{"compound": "GaPSSe3", "space_group": "P1", "method": "PET-MAD-S 1.6 (machine-learned potential)", "bulk modulus [GPa]": 23}
{"compound": "Ca3CdO4", "space_group": "Pmmm", "system": "-1.5% biaxial strain in the (001) plane, other dimensions held", "method": "r²SCAN", "remark": "without LO-TO splitting", "highest zone-center phonon [cm-1]": 478}
{"compound": "Na2MgSiTe4", "space_group": "I-42m", "method": "LDA+SOC", "lowest optical phonon at the zone centre (negative if imaginary) [cm⁻¹]": 55.55}
{"compound": "antiperovskite Mn3ZnN", "space_group": "Pm-3m", "method": "LDA", "computed band gap [eV]": 0.00}